Relaxed structures from a DFT study of Bi on P's site at the P core of the 90° Shockley partial in InP (F-43m)

They can include metastable forms and reference structures, such as a clean host or a free molecule. Learned potentials proposed many of the starting structures, and made any amorphous part.

The defect in the dipole's cell (BiIn288P287), relaxed in r2SCAN:
576
Lattice="20.4103 -20.5032 0.021 22.9027 20.5032 -0.0398 0 0 16.707" pbc="T T T"
P 11.434 -10.665 0.029
P 21.139 -7.265 0.003
P 28.301 -7.272 -0.001
In 8.955 -6.364 0.016
In 23.547 -6.404 0
In 30.697 -6.434 0.021
P 30.779 -3.867 0.008
P 37.686 -3.922 0.002
P 8.853 -3.81 0.014
P 23.697 -3.844 -0.003
In 3.963 -2.978 0.006
In 18.933 -2.986 -0.003
In 26.105 -2.974 -0.007
P 19.367 -0.452 -0.009
In 1.106 0.43 0.002
In 8.183 0.405 0.034
P 36.876 2.944 -0.008
P 22.075 2.987 -0.011
In 17.377 3.9 -0.006
In 24.492 3.859 -0.012
P 17.439 6.444 0.005
P 24.603 6.414 -0.007
P 31.889 6.36 0.042
In 19.829 7.285 -0.002
In 27.022 7.266 0
In 34.312 7.256 -0.006
P 12.626 9.787 -0.01
P 19.831 9.837 0.007
P 27.06 9.828 -0.007
In 15.013 10.628 0.042
In 22.228 10.698 0.025
In 29.479 10.687 0.01
P 29.443 13.249 -0.014
P 22.175 13.258 -0.011
In 17.379 14.033 0
In 24.582 14.107 -0.019
In 19.626 17.516 -0.021
P 3.529 -0.441 0.065
In 31.871 3.782 0.115
P 14.995 13.177 0.09
In 14.546 0.593 0.195
In 33.18 -3.085 0.286
P 33.928 -0.613 0.899
In 12.056 0.595 1.461
P 35.999 -0.622 1.741
P 12.756 -3.716 1.927
In 12.677 -6.294 2.029
P 30.055 -0.502 2.007
In 25.392 0.439 1.99
In 40.846 0.462 2.039
P 11.424 3.037 2.012
In 6.751 3.893 2.031
In 13.786 3.94 2.046
In 9.059 7.276 2.028
In 23.22 17.515 2.049
P 22.836 20.062 2.046
P 17.623 -17.496 2.089
In 20.036 -16.643 2.094
P 19.912 -14.091 2.092
P 27.076 -14.064 2.066
In 15.034 -13.262 2.098
In 22.319 -13.241 2.09
P 15.048 -10.684 2.093
P 22.285 -10.686 2.087
P 29.432 -10.686 2.076
In 31.837 -9.901 2.088
In 10.223 -9.758 2.116
In 17.472 -9.821 2.094
In 24.683 -9.826 2.088
P 31.835 -7.363 2.093
P 17.522 -7.255 2.099
P 24.721 -7.272 2.086
P 10.236 -7.173 2.102
In 19.948 -6.404 2.092
In 27.121 -6.434 2.085
P 27.232 -3.878 2.076
P 5.221 -3.815 2.106
P 20.102 -3.844 2.096
In 36.505 -3.135 2.102
In 22.526 -2.97 2.079
In 29.623 -3.043 2.094
In 7.646 -2.914 2.14
In 15.283 -2.926 2.058
P 15.908 -0.44 2.116
P 22.951 -0.43 2.057
In 4.78 0.429 2.13
In 18.281 0.425 2.107
P 4.387 2.975 2.07
P 18.508 2.983 2.082
P 25.714 2.986 2.062
In 35.545 3.727 2.08
In 28.166 3.824 2.072
In 20.9 3.853 2.082
P 35.512 6.322 2.069
P 21.006 6.411 2.085
P 28.247 6.392 2.082
P 13.836 6.474 2.081
In 30.68 7.242 2.132
In 16.24 7.263 2.093
In 23.408 7.273 2.084
P 16.231 9.809 2.115
P 23.446 9.832 2.082
P 30.714 9.823 2.096
In 18.621 10.665 2.093
In 25.854 10.699 2.081
P 18.577 13.219 2.094
P 25.811 13.26 2.072
In 20.962 14.095 2.076
In 28.228 14.128 2.076
P 20.83 16.652 2.058
In 34.213 -6.536 2.222
P 7.234 -0.377 2.252
P 33.038 2.884 2.251
P 34.158 -3.998 2.409
In 32.354 0.417 2.653
P 12.321 -0.418 3.853
In 28.833 0.426 4.037
In 37.077 0.436 3.991
P 13.867 -7.179 4.15
In 11.647 -2.882 4.087
P 26.455 -0.457 4.121
P 39.556 -0.42 4.053
In 1.133 0.437 4.15
P 14.923 2.973 4.119
P 7.872 3.102 4.14
In 39.288 3.844 4.131
In 10.263 3.936 4.109
P 10.251 6.477 4.118
In 22.215 10.68 4.137
P 24.434 16.651 4.141
In 19.626 17.548 4.123
P 21.225 -17.516 4.18
In 23.626 -16.661 4.182
P 16.277 -14.1 4.18
P 23.503 -14.107 4.179
In 25.898 -13.254 4.172
In 18.698 -13.245 4.179
P 11.437 -10.677 4.188
P 18.68 -10.686 4.178
P 25.848 -10.703 4.175
In 28.243 -9.878 4.172
In 13.847 -9.762 4.169
In 21.093 -9.833 4.176
P 21.141 -7.275 4.174
P 28.246 -7.337 4.176
In 30.656 -6.596 4.189
In 16.317 -6.362 4.182
In 23.545 -6.408 4.171
In 9.035 -6.233 4.193
P 30.64 -4.072 4.168
P 23.688 -3.853 4.165
P 37.697 -3.896 4.202
P 16.435 -3.799 4.189
P 9.068 -3.628 4.198
In 3.937 -2.99 4.184
In 18.902 -2.965 4.177
In 26.094 -3 4.158
P 3.535 -0.447 4.174
P 19.366 -0.434 4.234
In 14.717 0.4 4.192
In 21.795 0.434 4.176
P 29.363 2.945 4.18
P 22.09 2.986 4.164
P 36.847 2.978 4.15
In 17.311 3.83 4.162
In 24.508 3.85 4.153
P 17.405 6.39 4.179
P 24.62 6.414 4.166
P 31.885 6.352 4.241
In 34.314 7.241 4.163
In 12.646 7.285 4.167
In 19.799 7.252 4.17
In 27.038 7.281 4.166
P 12.619 9.825 4.17
P 19.817 9.809 4.172
P 27.087 9.851 4.165
In 15.021 10.616 4.2
In 29.509 10.736 4.172
P 22.166 13.241 4.159
P 29.513 13.317 4.158
In 17.381 14.051 4.184
In 24.571 14.095 4.155
In 31.854 3.774 4.331
P 15.015 13.156 4.261
In 8.359 0.585 4.379
In 32.924 -3.125 4.49
P 32.253 -0.635 5.13
In 10.845 0.587 5.649
P 30.175 -0.633 5.95
P 36.119 -0.497 6.137
In 40.816 0.437 6.147
In 29.582 -3.128 6.24
In 25.367 0.433 6.236
P 11.428 3.036 6.173
P 25.708 2.97 6.232
In 20.891 3.833 6.25
In 13.817 3.854 6.22
In 28.136 3.853 6.241
P 13.828 6.411 6.237
In 9.063 7.272 6.22
P 23.436 9.825 6.197
P 30.737 9.839 6.249
In 18.579 10.65 6.237
P 25.806 13.247 6.24
In 20.948 14.143 6.218
In 28.224 14.108 6.241
P 20.821 16.691 6.213
In 23.222 17.53 6.227
P 22.847 20.08 6.193
P 17.598 -17.513 6.262
In 20.018 -16.659 6.267
P 19.901 -14.103 6.27
P 27.079 -14.067 6.273
In 22.31 -13.252 6.268
In 15.074 -13.218 6.268
P 15.058 -10.652 6.256
P 22.276 -10.694 6.268
P 29.443 -10.685 6.262
In 31.845 -9.88 6.29
In 10.244 -9.76 6.272
In 17.484 -9.813 6.263
In 24.673 -9.833 6.26
P 17.532 -7.254 6.256
P 24.706 -7.28 6.263
P 31.84 -7.339 6.3
P 10.241 -7.174 6.276
In 27.107 -6.457 6.266
In 19.956 -6.406 6.26
In 12.679 -6.295 6.262
P 20.107 -3.852 6.253
P 27.191 -3.903 6.262
P 5.203 -3.842 6.263
P 12.747 -3.712 6.268
In 22.53 -2.984 6.255
In 36.502 -3.045 6.276
In 7.615 -2.918 6.264
In 15.252 -2.911 6.3
P 6.99 -0.432 6.315
P 22.957 -0.448 6.258
In 4.622 0.426 6.296
In 18.122 0.43 6.308
P 4.379 2.983 6.256
P 18.484 2.976 6.255
In 35.636 3.85 6.28
In 6.754 3.887 6.255
P 20.998 6.396 6.254
P 28.239 6.414 6.261
P 35.558 6.409 6.254
In 16.222 7.241 6.268
In 23.398 7.261 6.251
In 30.67 7.267 6.304
P 16.199 9.79 6.284
In 25.848 10.69 6.251
P 18.583 13.205 6.258
In 34.23 -6.531 6.368
P 15.661 -0.375 6.416
P 33.218 2.943 6.433
P 34.188 -3.986 6.486
In 33.841 0.467 6.824
P 10.575 -0.433 8.026
In 29.13 0.434 8.192
In 37.356 0.409 8.17
In 22.12 10.782 8.152
In 25.892 -13.204 8.346
P 25.869 -10.655 8.35
In 28.272 -9.824 8.346
P 13.899 -7.227 8.327
In 16.339 -6.395 8.349
P 16.486 -3.843 8.345
P 23.695 -3.843 8.349
In 18.931 -2.991 8.349
In 26.102 -2.969 8.343
In 11.276 -2.899 8.258
P 19.365 -0.46 8.343
P 26.647 -0.443 8.259
P 39.741 -0.446 8.281
In 21.769 0.428 8.326
P 36.876 2.941 8.347
P 7.931 2.985 8.321
P 22.073 2.974 8.341
P 29.393 2.975 8.311
P 14.997 3.105 8.333
In 24.505 3.812 8.314
In 10.292 3.893 8.274
In 17.372 3.898 8.346
In 39.291 3.857 8.324
P 10.252 6.44 8.301
P 24.624 6.356 8.311
In 12.652 7.246 8.326
In 19.832 7.278 8.342
In 34.31 7.258 8.346
P 12.639 9.788 8.34
P 19.776 9.833 8.322
P 27.124 9.827 8.309
In 29.53 10.691 8.336
P 22.161 13.32 8.302
P 29.455 13.255 8.337
In 17.386 14.028 8.345
In 24.593 14.108 8.327
P 24.456 16.667 8.314
In 19.633 17.503 8.324
P 21.216 -17.518 8.357
In 23.614 -16.658 8.361
P 16.279 -14.088 8.361
P 23.509 -14.099 8.356
In 18.701 -13.236 8.36
P 11.427 -10.663 8.375
P 18.676 -10.676 8.358
In 13.851 -9.795 8.352
In 21.09 -9.825 8.356
P 21.137 -7.265 8.355
P 28.301 -7.27 8.355
In 8.963 -6.358 8.367
In 23.546 -6.403 8.353
In 30.699 -6.434 8.377
P 30.78 -3.866 8.363
P 37.689 -3.927 8.352
P 8.858 -3.805 8.367
In 3.966 -2.971 8.358
P 3.531 -0.435 8.419
In 1.107 0.432 8.356
In 8.187 0.412 8.383
P 17.438 6.443 8.356
P 31.887 6.363 8.392
In 27.028 7.263 8.357
In 15.03 10.625 8.387
P 15.002 13.174 8.441
In 14.543 0.592 8.547
In 31.867 3.784 8.467
In 33.181 -3.087 8.642
P 33.93 -0.615 9.256
In 12.054 0.596 9.816
P 36.002 -0.626 10.096
P 12.755 -3.717 10.282
In 25.392 0.431 10.344
P 17.622 -17.501 10.442
In 20.034 -16.645 10.447
P 19.911 -14.092 10.445
P 27.08 -14.061 10.419
In 22.319 -13.242 10.444
P 15.041 -10.684 10.447
P 22.284 -10.685 10.441
P 29.442 -10.683 10.43
In 31.85 -9.902 10.441
In 17.467 -9.823 10.448
In 24.683 -9.824 10.441
P 31.842 -7.363 10.446
P 24.72 -7.27 10.439
In 19.946 -6.407 10.445
In 27.119 -6.428 10.438
In 12.678 -6.294 10.383
P 27.228 -3.87 10.429
P 20.1 -3.847 10.45
In 22.524 -2.973 10.433
In 29.621 -3.041 10.448
In 15.279 -2.933 10.412
P 30.051 -0.499 10.36
P 22.95 -0.435 10.411
In 40.846 0.454 10.392
P 4.39 2.978 10.423
P 11.422 3.039 10.366
P 18.481 2.955 10.435
P 25.712 2.977 10.416
In 35.543 3.726 10.433
In 20.87 3.802 10.436
In 28.163 3.82 10.426
In 6.754 3.896 10.384
In 13.784 3.94 10.399
P 20.958 6.348 10.439
P 35.508 6.323 10.422
P 28.251 6.389 10.435
P 13.838 6.474 10.434
In 23.402 7.032 10.437
In 9.062 7.278 10.382
In 16.243 7.262 10.446
Bi 23.444 9.838 10.434
In 18.628 10.669 10.446
In 26.085 10.781 10.433
P 18.578 13.22 10.447
P 25.856 13.321 10.425
In 20.961 14.091 10.43
In 28.267 14.174 10.43
P 20.834 16.65 10.411
In 23.224 17.515 10.402
P 22.838 20.061 10.399
In 15.031 -13.262 10.451
In 10.23 -9.757 10.469
P 17.519 -7.257 10.452
P 10.238 -7.171 10.456
P 5.241 -3.78 10.459
In 36.511 -3.14 10.456
In 7.664 -2.893 10.494
P 15.898 -0.449 10.469
In 4.786 0.433 10.484
In 18.271 0.404 10.46
In 30.684 7.247 10.485
P 16.238 9.808 10.468
P 30.723 9.828 10.45
In 34.222 -6.541 10.575
P 7.244 -0.361 10.605
P 33.034 2.886 10.604
P 34.164 -4.002 10.762
In 32.351 0.418 11.005
P 12.318 -0.416 12.208
In 37.081 0.433 12.345
In 11.65 -2.881 12.443
P 39.559 -0.429 12.409
In 28.83 0.427 12.393
P 21.226 -17.515 12.533
In 23.628 -16.66 12.536
P 16.276 -14.101 12.533
P 23.504 -14.107 12.532
In 25.899 -13.253 12.525
In 18.697 -13.245 12.532
P 11.431 -10.675 12.55
P 18.678 -10.686 12.53
P 25.85 -10.702 12.527
In 28.246 -9.877 12.522
In 13.842 -9.763 12.526
In 21.091 -9.833 12.529
P 21.14 -7.275 12.528
P 28.247 -7.335 12.527
P 13.865 -7.18 12.505
In 30.658 -6.595 12.54
In 16.315 -6.365 12.537
In 23.544 -6.407 12.525
In 9.043 -6.228 12.55
P 30.64 -4.071 12.519
P 23.687 -3.852 12.52
P 16.434 -3.803 12.544
In 3.941 -2.983 12.538
In 18.901 -2.97 12.532
In 26.092 -2.995 12.515
P 3.537 -0.442 12.527
P 26.449 -0.45 12.485
In 1.133 0.438 12.503
In 14.715 0.399 12.547
In 21.794 0.424 12.533
P 29.359 2.946 12.537
P 14.918 2.971 12.474
P 22.089 2.973 12.52
P 36.848 2.975 12.502
P 7.873 3.109 12.496
In 17.306 3.827 12.518
In 24.521 3.804 12.534
In 39.288 3.843 12.483
In 10.265 3.938 12.465
P 17.403 6.387 12.535
P 10.254 6.48 12.472
In 19.801 7.245 12.533
In 34.313 7.242 12.518
In 12.65 7.287 12.522
In 27.044 7.278 12.516
P 12.632 9.826 12.527
P 29.525 13.323 12.514
In 17.389 14.046 12.546
In 24.58 14.095 12.516
P 24.439 16.653 12.495
In 19.633 17.536 12.485
P 37.7 -3.9 12.558
P 9.073 -3.622 12.554
P 19.363 -0.441 12.589
P 24.641 6.356 12.554
P 31.883 6.355 12.597
P 19.761 9.806 12.564
P 27.151 9.851 12.556
In 15.039 10.613 12.562
In 29.558 10.74 12.554
P 15.022 13.153 12.618
P 22.152 13.299 12.552
In 8.36 0.594 12.737
In 31.85 3.776 12.686
In 22.106 10.76 12.716
In 32.926 -3.125 12.841
P 32.253 -0.635 13.481
In 10.844 0.588 14.007
P 30.175 -0.634 14.303
P 36.12 -0.497 14.49
In 40.817 0.438 14.499
P 11.428 3.036 14.529
P 22.848 20.079 14.546
P 17.598 -17.513 14.614
In 20.018 -16.659 14.62
P 19.901 -14.102 14.623
P 27.078 -14.067 14.628
In 22.31 -13.252 14.621
In 15.074 -13.218 14.621
P 15.058 -10.652 14.61
P 22.276 -10.694 14.62
P 29.443 -10.684 14.612
In 31.845 -9.88 14.64
In 10.244 -9.76 14.644
In 17.484 -9.813 14.617
In 24.673 -9.833 14.612
P 17.533 -7.254 14.61
P 24.706 -7.28 14.616
P 10.241 -7.174 14.635
In 27.107 -6.457 14.617
In 19.956 -6.406 14.615
In 12.68 -6.295 14.619
P 20.107 -3.852 14.61
P 27.191 -3.904 14.615
P 5.202 -3.842 14.616
P 12.746 -3.712 14.624
In 29.582 -3.128 14.592
In 22.53 -2.984 14.613
In 36.503 -3.045 14.629
In 7.615 -2.918 14.618
P 22.957 -0.448 14.619
In 25.367 0.433 14.61
P 4.379 2.983 14.611
P 18.484 2.976 14.608
P 25.708 2.971 14.629
In 20.891 3.833 14.601
In 35.636 3.85 14.631
In 6.753 3.887 14.612
In 13.817 3.855 14.577
In 28.136 3.853 14.602
P 13.828 6.411 14.593
P 20.998 6.396 14.615
P 28.239 6.413 14.618
P 35.558 6.409 14.608
In 16.222 7.241 14.625
In 9.063 7.272 14.573
In 23.399 7.261 14.605
P 30.737 9.839 14.645
In 18.58 10.651 14.647
In 25.848 10.69 14.606
P 18.583 13.206 14.627
P 25.806 13.247 14.6
In 20.949 14.142 14.63
In 28.224 14.108 14.593
P 20.822 16.691 14.591
In 23.222 17.53 14.58
P 31.84 -7.339 14.652
In 34.23 -6.53 14.72
In 15.252 -2.911 14.654
P 6.99 -0.431 14.667
In 4.622 0.426 14.652
In 18.122 0.429 14.661
In 30.67 7.267 14.664
P 16.2 9.791 14.664
P 23.436 9.825 14.67
P 34.188 -3.985 14.838
P 15.661 -0.375 14.77
P 33.218 2.943 14.784
In 33.841 0.468 15.175
P 10.573 -0.436 16.382
In 29.133 0.432 16.547
In 37.354 0.413 16.523
In 11.272 -2.902 16.614
P 26.653 -0.45 16.622
P 39.739 -0.436 16.636
In 10.29 3.89 16.629
P 21.215 -17.519 16.71
In 23.613 -16.659 16.715
P 16.28 -14.087 16.714
P 23.507 -14.1 16.71
In 18.702 -13.236 16.713
In 25.891 -13.205 16.7
P 18.678 -10.675 16.71
P 25.867 -10.656 16.702
In 13.856 -9.795 16.709
In 21.092 -9.824 16.709
In 28.27 -9.826 16.696
P 13.901 -7.226 16.683
In 16.34 -6.393 16.704
P 16.488 -3.84 16.699
In 21.77 0.438 16.683
P 7.929 2.98 16.676
P 29.398 2.974 16.668
P 15.002 3.106 16.688
In 39.291 3.858 16.677
P 10.248 6.437 16.655
In 12.649 7.245 16.68
P 24.451 16.664 16.668
